According to LDA, Cd2Zn2S3Se (R3m) has a calculated widest gap near the Fermi level of 0.922 eV and a calculated gap between filled and empty levels of 0.922 eV.

At the BEEF-vdW level, the (001) surface of Ti2TaNb8 (C2/m) (12.3 Å slab) shows a work function of 3.88 eV.

According to r²SCAN, Co6AgIrAl8 (Pm-3m) (remark: doubtful) has a net moment of 0.18 μB per atom.

According to MS-B86bl, a neutral Sr vacancy in SrScSb (P4/nmm) (24-atom cell, from the pure elements) (remark: doubtful: it includes the strain energy of another functional's geometry) has a defect formation energy of 1.50 eV.

At the HSE06 level, the (101) surface of CuSO4 (P-42c) (7.9 Å film) shows an ionization potential of 9.13 eV.

At the HSE06 level, the Sb_Cu defect in SrCu2B2O6 (I4/mcm) (sublattice concentration 1/8) (remark: not the ground state; doubtful) shows a calculated widest gap near the Fermi level of 1.705 eV.

According to PBEsol+D3(BJ), the (11-20) surface of CdHg3ZnTe5 (R3m) (9.1 Å slab) (remark: doubtful: it includes the strain energy of another functional's geometry) has a surface energy of 0.41 J/m².

According to GGA-PBEsol, the neutral Si_i defect in Zn2Si3O8 (C2/m) (26-atom supercell) has a largest shift of a host atom of 1.866 Å.

At the HSE06 level, the (100) surface of SrInP (P4/nmm) (6.4 Å slab) shows a density of states within about 0.2 eV of the Fermi level of 0.179 states/eV per atom.

According to HSE06, the (001) surface of In4GeS3 (Pmmn) (8.5 Å slab) has a calculated band gap of 0.00 eV.

According to PBEsol+DMFT, the neutral V_Mn defect in ZrMnZn4 (F-43m) (24-atom supercell) has a largest lasting moment of a d shell in the paramagnet of 2.318 μB and a largest instantaneous moment of a d shell of 2.934 μB.

According to r²SCAN, the (110) surface of NbAu (P4/mmm) (10.0 Å film) has a surface energy of 1.83 J/m².

At the HSE06 level, the neutral Li_i defect in MgH6Cu3O6Cl2 (P-3m1) (36-atom supercell) (remark: doubtful) shows a calculated widest gap near the Fermi level of 2.191 eV.

According to HSE06, the (100) surface of Nb8Ge (Fmmm) (9.2 Å slab) has a calculated band gap of 0.00 eV.

According to BEEF-vdW, TaSn2 (P3_212) has a density of states within about 0.4 eV of the Fermi level of 0.434 states/eV per atom.

At the HSE12s level, the neutral V_In defect in Zr3Co2In3 (P31m) (24-atom supercell) shows a density of states within about 0.4 eV of the Fermi level of 0.375 states/eV per atom.